- HZO [P$\bar{1}$], $\mathrm{Mn_{i}}$ defect, an ordered alloy: DFT-HSE06 distance from the Mn atom to its nearest neighbour, O (charge +4) 1.81 Å, distance from the Mn atom to its nearest neighbour, O (charge +3) 1.84 Å, distance from the Mn atom to its nearest neighbour, O (charge +2) 1.89 Å, distance from the Mn atom to its nearest neighbour, O (charge +1) 2.03 Å, distance from the Mn atom to its nearest neighbour, O (charge 0) 2.03 Å, distance from the Mn atom to its nearest neighbour, O (charge -1) 2.04 Å
- orthorhombic MgZnO$_2$ (magnesium zinc oxide) [Pmc2$_1$], $\mathrm{Mn_{Mg}}$ defect, an ordered alloy: DFT-HSE06 distance from the Mn atom to its nearest neighbour, O (charge +2) 1.76 Å, displacement of the Mn atom from the lattice site (charge +2) 0.05 Å, distance from the Mn atom to its nearest neighbour, O (charge +1) 1.87 Å, displacement of the Mn atom from the lattice site (charge +1) 0.07 Å, distance from the Mn atom to its nearest neighbour, O (charge 0) 2.03 Å, displacement of the Mn atom from the lattice site (charge 0) 0.01 Å